Simulation summary

diamond-cubic Ge, Hg_Ge, -2 charge state, lattice parameters fixed at experimental values by r2SCAN => mean QTAIM charge q(Ge) of 4 atoms 2.5 Å from the centre of the defect 0.06 e, mean QTAIM charge q(Ge) of 11 atoms 4.0 Å from the centre of the defect 0.00 e
clean (010) face of orthorhombic NiSi (Pnma, shortest axis b), Si atom (in ClSi; bonded to Cl, and to Ni and 2 Si of the surface) of reacted SiCl2 (split into ClSi (on Ni and Si) and Cl (on Si)), θ = 0.89 nm⁻² by PBEsol ΔSCF on r2SCAN+rVV10 geometries (remark: not checked against measurements; the thin slab distorts; the surface is metastable, as it has a lower form; other products may be lower) => Si 2p3/2 CLS relative to Si coordinated to 2 Cl in an isolated SiCl2 molecule, with the pre-adsorption surface work function added -4.60 eV
Si(100)-(2×1):H,OH (one of each per dimer, OH at the same end of every dimer in a row), cell's unreacted Si-H bonds (4, held in place) around the step O-H* + SiMe3(NMe2) → O-SiMe3* + HNMe2, supercell cross-section 1.2 nm² by PBEsol Born charges (remark: not checked against measurements; rough, from few k-points) => sum of the infrared intensities of their stretching vibrations before the step, for light polarized along the surface normal 55 km/mol
gas-phase reaction GeF3Cl → GeF2Cl + F by r2SCAN-D4//PBE0-D3(BJ) => bond dissociation energy at 298 K (as an enthalpy) 500.9 kJ/mol
In4Rb (space group I4/mmm), after r2SCAN structural relaxation by HSE06 + Boltzmann transport with a constant mean free path (remark: the same calculation in r2SCAN missed its lab check; a component's sign depends on the scattering that is assumed; so anisotropic that a polycrystal's value can lie far from the mean) => ordinary low-field Hall coefficient RH for B ∥ a at 295 K (negative for electrons) 0.658 ×10⁻¹⁰ m³/C, normal Hall coefficient at 295 K in a weak magnetic field parallel to c (negative for n-type conduction) 3.26 ×10⁻¹⁰ m³/C, directional mean of the ordinary Hall coefficient for ωcτ ≪ 1 at 295 K (RH < 0 for electrons) 1.53 ×10⁻¹⁰ m³/C
orthorhombic antipolar HfO2 (space group No. 61, Pbca) containing silicon on 6.25% of its cation sites, coherent with the (111) plane of the polar phase at -3% biaxial strain, in its own most stable orientation, one SQS supercell (Hf30Si2O64) by PBEsol (remark: not checked against measurements) => short lattice constant of the pseudocubic cell 4.933 Å, intermediate pseudo-cubic cell parameter 4.990 Å, length of the longest pseudocubic cell edge 5.151 Å
amorphous mixed oxide of indium, gallium and zinc in the atomic proportions 3:1:1, In atom (neighbours O at 2.04, 2.21, 2.21, 2.23 and 2.29 Å; H at 1.90 Å; nearest metal In at 3.02 Å; 1.9 Å from the defect) at an O vacancy holding one H (charge 0; as H on metal; the missing O was bonded to 3 In; nearest metals In at 1.9 Å, In at 2.1 Å, In at 2.5 Å, Zn at 2.6 Å and In at 3.6 Å) by LAK on r2SCAN geometries (remark: not checked against measurements; a learned potential made the glass; the isotropic part lacks core polarization; this form is never the stable one in HSE06) => ¹¹⁵In Fermi contact hyperfine coupling 158 MHz, ¹¹⁵In hyperfine coupling tensor principal component (smallest in magnitude) 146 MHz, ¹¹⁵In A-tensor principal value (middle by absolute value) 147 MHz, ¹¹⁵In hyperfine coupling tensor principal component (largest in magnitude) 180 MHz
H-occupied O vacancy in amorphous In-Zn oxide with In:Zn = 1:5, site mean by HSE06 + transition-state theory with r2SCAN prefactors (remark: a learned potential made the glass; not checked against measurements; in r2SCAN it would probably ionise first at some sites) => log₁₀ Γ (Γ in s⁻¹), minimum-barrier hop from metal-bonded H to hydroxyl, charge +1, T = 100 °C -3.3, log₁₀ Γ (Γ in s⁻¹), minimum-barrier hop from metal-bonded H to hydroxyl, charge +1, T = 250 °C 1.4, log₁₀ Γ (Γ in s⁻¹), minimum-barrier hop from metal-bonded H to hydroxyl, charge +1, T = 400 °C 4.1
AsPd2 (space group Cmc21), after r2SCAN structural relaxation, unit cell with a < c < b by r2SCAN => average Fermi velocity 4.53 ×10⁵ m/s
amorphous In-Ga-Zn oxide (In:Ga:Zn = 2:1:1), Ga atom (bonded to 4 O; 3.08 Å from the defect) at interstitial H (charge +1; as a hydroxyl; nearest metals In at 2.6 Å, In at 2.8 Å, In at 2.8 Å, In at 3.0 Å and Ga at 3.1 Å) by HSE06 on r2SCAN geometries (remark: such values missed their lab check; a learned potential made the glass) => ⁷¹Ga quadrupolar coupling constant C_Q 21.1 MHz
H/O/TiN(111) with a full O layer on the next-layer N sites and an H:O ratio of 1:3, H sitting on O, reaction Mo(MeCp)(CO)2(NO) → Mo(MeCp)(CO)(NO)* + CO (Mo(MeCp)(CO)2(NO) = dicarbonyl(methylcyclopentadienyl)(nitrosyl)molybdenum), simulation cell cross-section 0.93 nm² by r2SCAN+rVV10 (remark: not checked against measurements) => ΔE_rxn (separated reactants → adsorbed products) 0.32 eV, reaction energy from the separated reactants to the separated products 0.60 eV, energy of the separated products relative to the separated reactants, with surface annealing 0.49 eV, by-product desorption energy 0.28 eV
free-standing (100) film of 2 cation layers cut from body-centred tetragonal (P42/mnm) GaN, bare slab, Miller indices for a 5.5 × 5.5 × 3.2 Å cell by HSE06 on r2SCAN+rVV10 geometries (remark: not checked against measurements; the k-mesh can miss a band edge) => average ionization potential of the two surfaces 6.18 eV, Eea averaged over the two sides 2.70 eV, theoretical VBM–CBM gap (counting any surface states) 3.5 eV
the gas-phase reaction GeMe3(OCH2CF3) → GeMe3 + OCH2CF3 by a collision-limit estimate on PBE0-D3(BJ) (remark: not checked against measurements) => log10 k∞ (s⁻¹), upper bound, 200 °C -22.8, log10 k∞ (s⁻¹), upper bound, 300 °C -15.3, log10 k∞ (s⁻¹), upper bound, 400 °C -10.1
gas-phase reaction Pd(CO)2 → Pd(CO) + CO by ωB97M-V//PBE0-D3(BJ) (remark: not checked against measurements) => bond dissociation energy at 298 K (as an enthalpy) 122.2 kJ/mol, Gibbs free energy of reaction at 298 K and 1 bar 83 kJ/mol, Gibbs free energy of reaction at 500 K and 1 bar 56 kJ/mol, Gibbs free energy of reaction at 700 K and 1 bar 29 kJ/mol
substitutional Gd_Hf defect at the (100) 180° domain wall of Pca2_1 Hf0.5Zr0.5O2, tetragonal distortion pattern retained, polar layers in registry, cations ordered in alternating (001) planes, q = -1, defect at fractional coordinates (0, 0, 0) of the nonpolar parent, 51 Å² of wall per defect, wall migration without O atoms leaving their cation tetrahedra by PBEsol on r2SCAN+rVV10 geometries (remark: not checked against measurements; the fixed cell favours places midway through a step; depends on the cell's width; uncorrected for its images' field, which can attract the wall) => ΔE‡ of the domain-wall step through the defect, easier direction 0.041 eV, activation energy for the domain wall to step through the defect (harder direction) 0.042 eV, ΔE_barrier for the DW to pass the defect, overall, easier direction 0.360 eV, highest overall energy barrier for domain-wall motion past the defect in the harder direction 0.371 eV
gas-phase ion-pair formation e⁻ + GeCl(NMe2) → GeCl⁺ + NMe2⁻ + e⁻ by B2GP-PLYP-D3(BJ)//ωB97X-D3(BJ) (remark: not checked against measurements) => thermochemical threshold at 0 K 10.28 eV
D019 Ni3Sn by r2SCAN + spin-orbit coupling (remark: not checked against measurements) => ħ²ω_p² (Drude, E ∥ a) 10.9 eV², (ħω_p,c)² 26.0 eV²
unsupported (001) nanosheet comprising 6 cationic layers of orthorhombic Pca21-Hf0.5Zr0.5O2, c is the polar axis, cation planes alternate between Hf and Zr, top and bottom surfaces each gain 2 HF per cell (26 Å²), face names follow the as-cut polarization by r2SCAN+rVV10 (remark: not checked against measurements; the film left that phase as it relaxed, and what it became depends on the search) => effective coordination number CN_eff for cation plane 1, starting from the surface with positive polarization charge 6.8, effective coordination number CN_eff for cation plane 2, starting from the surface with positive polarization charge 6.7, effective coordination number CN_eff for cation plane 3, starting from the surface with positive polarization charge 6.7, effective coordination number CN_eff for cation plane 4, starting from the surface with positive polarization charge 6.7, effective coordination number CN_eff for cation plane 5, starting from the surface with positive polarization charge 6.7, effective coordination number CN_eff for cation plane 6, starting from the surface with positive polarization charge 6.8
vacant O site near the boundary between non-crystalline Al2O3 and non-crystalline InGa3Zn2O8, 2.6 Å into the amorphous InGa3Zn2O8 from interface 1, total charge +2, reaction: H in the O vacancy + H on a nearby anion → the vacancy + H2 by HISS + transition-state theory with a kT/h prefactor (remark: one path at one site in one model; may include a change elsewhere in the stack; not checked against measurements) => common logarithm of the forward rate coefficient in s⁻¹, with zero-point correction, at 125 °C 1.2, common logarithm of the forward rate coefficient in s⁻¹, with zero-point correction, at 400 °C 6.2, common logarithm of the zero-point-corrected back-reaction rate in s⁻¹ at 125 °C 11.0, common logarithm of the zero-point-corrected back-reaction rate in s⁻¹ at 400 °C 12.0
bare C54-phase TiSi2(001), reaction MoO2Br2 → MoO2* + Br* + Br* (in which further bonds part too), simulation cell cross-section 1.57 nm² by optB88-vdW//r2SCAN+rVV10 (remark: r2SCAN+rVV10 missed its lab check on barriers; a lower path may exist; its electronic state is in doubt; other bonds change too; the slab has a lower form) => transition-state energy referenced to the reactants at infinite separation -5.36 eV
pristine bixbyite Y2O3(111) surface, reaction Y* + H(Me2amd)(g) → Y(Me2amd)* + H* (on O) (Me2amd = N,N'-dimethylacetamidinate) at a top Y atom (originally bonded to 5 O), 1.94 nm^2 surface supercell by RPBE//r2SCAN+rVV10 (remark: not checked against measurements; a state may be metastable) => reaction energy of ligand uptake -0.61 eV
reaction Ti(CH3)2Cp2* → Ti(CH2)(CH3)Cp2* + H* on Si-terminated TiSi(210) (axes b < c < a) by harmonic transition-state theory on optB88-vdW//rev-vdW-DF2 (remark: the same calculation in rev-vdW-DF2 missed its lab check on barriers; the barrier may be too low, as DFT didn't follow the whole path) => log10 of the forward rate coefficient in s⁻¹ at 200 °C 2.7, log10 of the forward rate coefficient in s⁻¹ at 300 °C 4.4, log10 of the forward rate coefficient in s⁻¹ at 400 °C 5.6, 300 °C reverse rate constant per site at unit coverages, log10(k/s⁻¹) 2.3, log₁₀ of the surface reaction probability per collision from the gas phase at 300 °C -3.4
gaseous HfEtCl2, name: dichloro(ethyl)hafnium by ωB97M-V//ωB97X-D3(BJ) (remark: not checked against measurements) => vertical ionization potential 7.53 eV, adiabatic ionization energy (AIE) including structural rearrangement of the cation 6.70 eV, vertical electron affinity EA_v 0.99 eV, EA_adiab 1.05 eV, first VDE of the corresponding monoanion 1.14 eV
pair of neutral As and Rh atoms in vacuum, lowest-energy state found, separate α and β spatial orbitals by scalar-relativistic r2SCAN => spin-squared expectation value ⟨S²⟩ at 0.7 Å 2.01, spin-squared expectation value ⟨S²⟩ at 0.8 Å 2.01, spin-squared expectation value ⟨S²⟩ at 0.9 Å 2.01, spin-squared expectation value ⟨S²⟩ at 1 Å 2.10, spin-squared expectation value ⟨S²⟩ at 1.1 Å 2.01, spin-squared expectation value ⟨S²⟩ at 1.2 Å 2.01